Formula & Space group & Theory & Result & experiment \\
\hline
TlMnInF$_6$ & P$\bar{3}$1c & r2SCAN+U shifted to the HSE06 gap & refractive index for 589 nm light polarised normal to the c axis 1.56; real part of the refractive index for E ∥ c at 589 nm 1.55 & - \\
Er$_2$Te$_4$O$_{11}$ & C2/c & r2SCAN shifted to the HSE06 gap & principal refractive index at 589 nm (axis inclined 46° to c) 2.01; real part of the refractive index for E ∥ b at 589 nm 2.15; refractive index at 589 nm in a direction 30° from the a axis 2.27 & - \\
Rb2Pt(IO3)6 & R-3 & r2SCAN shifted to the HSE06 gap & refractive index for 589 nm light polarised normal to the c axis 2.10; real part of the refractive index for E ∥ c at 589 nm 2.15 & - \\
P4O8 & C2/c & r2SCAN+rVV10 shifted to the HSE06 gap & principal refractive index at 589 nm (axis inclined 16° to c) 1.67; real part of the refractive index for E ∥ b at 589 nm 1.72; refractive index at 589 nm in a direction 24° from the a axis 1.75 & - \\
SrTi2F10 & C2/c & r2SCAN shifted to the HSE06 gap & refractive index at 589 nm in a direction 3° from the a axis 1.61; RI at 589 nm (close to the ab-plane normal) 1.64; real part of the refractive index for E ∥ b at 589 nm 1.65 & - \\
Sc$_3$SeBr$_4$Cl$_3$ & P3m1 & r2SCAN+rVV10 shifted to the HSE06 gap & refractive index for 589 nm light polarised normal to the c axis 2.17; real part of the refractive index for E ∥ c at 589 nm 2.05 & - \\
Y$_6$PoO$_{12}$ & R$\bar{3}$ & r2SCAN shifted to the HSE06 gap & refractive index for 589 nm light polarised normal to the c axis 2.06; real part of the refractive index for E ∥ c at 589 nm 2.04 & - \\
W$_2$MoTe$_2$Se$_4$ & P3m1 & r2SCAN+rVV10 shifted to the HSE06 gap & refractive index for 589 nm light polarised normal to the c axis 4.73; real part of the refractive index for E ∥ c at 589 nm 3.46 & - \\
6H-perovskite Ba$_3$CoSb$_2$O$_9$ & - & r2SCAN+U shifted to the HSE06 gap & refractive index for 589 nm light polarised normal to the c axis 2.00; real part of the refractive index for E ∥ c at 589 nm 2.01 & - \\
Tl$_3$Ac$_2$PuS$_6$ & C2/m & r2SCAN+rVV10 shifted to the HSE06 gap & RI at 589 nm (close to the ab-plane normal) 2.38; real part of the refractive index for E ∥ b at 589 nm 2.41; refractive index at 589 nm in a direction 4° from the a axis 2.42 & - \\
Rb$_2$Ni(SO$_4$)$_2$·6H$_2$O & P2$_1$/c & r2SCAN+U shifted to the HSE06 gap & refractive index (589 nm, nearly ⊥ bc plane) 1.51; real part of the refractive index for E ∥ b at 589 nm 1.52; principal refractive index at 589 nm (axis inclined 4° to c) 1.52 & refractive index 1.5165 (single crystal, at 431 nm, greatest principal value) \\
IrSiS & P2$_1$/c & r2SCAN shifted to the HSE06 gap & principal refractive index at 589 nm (axis inclined 3° to c) 3.96; refractive index (589 nm, nearly ⊥ bc plane) 3.99; real part of the refractive index for E ∥ b at 589 nm 4.28 & - \\
CsPCl6 & R-3m & r2SCAN+rVV10 shifted to the HSE06 gap & refractive index for 589 nm light polarised normal to the c axis 1.80; real part of the refractive index for E ∥ c at 589 nm 1.82 & - \\
C$_{18}$H$_{20}$MnN$_4$O$_6$S$_2$ & P$\bar{1}$ & r2SCAN+rVV10 shifted to the HSE06 gap & refractive index at 589 nm in a direction 47° from the a axis 1.66; principal refractive index at 589 nm (axis inclined 39° to c) 1.79; n(589 nm) at 30° from the b axis 2.27 & - \\
Hg$_5$At$_2$ & C2/m & r2SCAN shifted to the HSE06 gap+SOC & refractive index at 589 nm in a direction 6° from the a axis 3.95; real part of the refractive index for E ∥ b at 589 nm 3.70; RI at 589 nm (close to the ab-plane normal) 3.77 & - \\
MgHfWO$_6$ & P4$_2$nm & r2SCAN shifted to the HSE06 gap & refractive index for 589 nm light polarised normal to the c axis 2.20; real part of the refractive index for E ∥ c at 589 nm 2.28 & - \\
Rb$_2$Na$_3$I$_5$ & C2/m & r2SCAN+rVV10 shifted to the HSE06 gap & real part of the refractive index for E ∥ b at 589 nm 1.80; principal refractive index at 589 nm (axis inclined 14° to c) 1.81; refractive index at 589 nm in a direction 21° from the a axis 1.82 & - \\
C$_{13}$H$_{12}$N$_2$O$_5$ & P$\bar{1}$ & r2SCAN+rVV10 shifted to the HSE06 gap & principal refractive index at 589 nm (axis inclined 49° to c) 1.67; refractive index at 589 nm in a direction 29° from the a axis 1.99; n(589 nm) at 27° from the b axis 2.35 & - \\
C$_4$H$_{12}$N$_2$O$_{10}$P$_2$V$_2$ & P2$_1$/c & r2SCAN+U+rVV10 shifted to the HSE06 gap & RI at 589 nm (close to the ab-plane normal) 1.68; real part of the refractive index for E ∥ b at 589 nm 1.70; refractive index at 589 nm in a direction 9° from the a axis 1.79 & - \\
La$_2$Si$_2$O$_7$ & P2$_1$/c & r2SCAN shifted to the HSE06 gap & refractive index at 589 nm in a direction 10° from the a axis 1.73; real part of the refractive index for E ∥ b at 589 nm 1.79; RI at 589 nm (close to the ab-plane normal) 1.79 & La2Si2O7 (phase not stated): refractive index 1.752 (at 589 nm, least principal value) \\
KHg(CN)$_2$I & Cmcm & r2SCAN+rVV10 shifted to the HSE06 gap & index of refraction for a-polarized light (589 nm) 1.94; real part of the refractive index for E ∥ b at 589 nm 1.95; real part of the refractive index for E ∥ c at 589 nm 1.99 & - \\
alpha-Zr(SO$_4$)$_2$ & - & r2SCAN shifted to the HSE06 gap & index of refraction for a-polarized light (589 nm) 1.82; real part of the refractive index for E ∥ b at 589 nm 1.81; real part of the refractive index for E ∥ c at 589 nm 1.79 & - \\
Ba$_3$BiO$_3$Cl$_3$ & Pnma & r2SCAN+rVV10 shifted to the HSE06 gap & index of refraction for a-polarized light (589 nm) 1.89; real part of the refractive index for E ∥ b at 589 nm 1.89; real part of the refractive index for E ∥ c at 589 nm 1.86 & - \\
Sr2CaPbBr8 & P2/m & r2SCAN+rVV10 shifted to the HSE06 gap & refractive index at 589 nm in a direction 43° from the a axis 1.87; principal refractive index at 589 nm (axis inclined 43° to c) 1.90; real part of the refractive index for E ∥ b at 589 nm 1.93 & - \\
RbCaBi & P4/nmm & r2SCAN shifted to the HSE06 gap+SOC & refractive index for 589 nm light polarised normal to the c axis 3.37; real part of the refractive index for E ∥ c at 589 nm 3.29 & - \\
Ti$_2$NiRuSb$_2$ & I$\bar{4}$2d & r2SCAN shifted to the HSE06 gap & refractive index for 589 nm light polarised normal to the c axis 5.66; real part of the refractive index for E ∥ c at 589 nm 5.83 & - \\
BiCmBr$_6$ & C2 & r2SCAN+rVV10 shifted to the HSE06 gap & refractive index at 589 nm normal to the ab plane 2.08; index of refraction for a-polarized light (589 nm) 2.13; real part of the refractive index for E ∥ b at 589 nm 2.13 & - \\
Cs2RbPO4 & Imm2 & r2SCAN shifted to the HSE06 gap & index of refraction for a-polarized light (589 nm) 1.64; real part of the refractive index for E ∥ b at 589 nm 1.63; real part of the refractive index for E ∥ c at 589 nm 1.64 & - \\
CdC$_6$O$_4$Cl$_2$·3H$_2$O & C2/c & r2SCAN+rVV10 shifted to the HSE06 gap & refractive index at 589 nm in a direction 23° from the a axis 1.77; real part of the refractive index for E ∥ b at 589 nm 1.97; principal refractive index at 589 nm (axis inclined 25° to c) 2.32 & - \\
CH$_5$NTeZn & Pbca & r2SCAN+rVV10 shifted to the HSE06 gap & index of refraction for a-polarized light (589 nm) 2.28; real part of the refractive index for E ∥ b at 589 nm 2.09; real part of the refractive index for E ∥ c at 589 nm 2.24 & - \\
ZnRhF$_5$ & C2/c & r2SCAN shifted to the HSE06 gap & refractive index at 589 nm in a direction 6° from the a axis 1.72; real part of the refractive index for E ∥ b at 589 nm 1.73; RI at 589 nm (close to the ab-plane normal) 1.77 & - \\
OsCl$_4$ & Cmmm & r2SCAN+rVV10 shifted to the HSE06 gap & index of refraction for a-polarized light (589 nm) 2.92; real part of the refractive index for E ∥ b at 589 nm 2.23; real part of the refractive index for E ∥ c at 589 nm 2.50 & - \\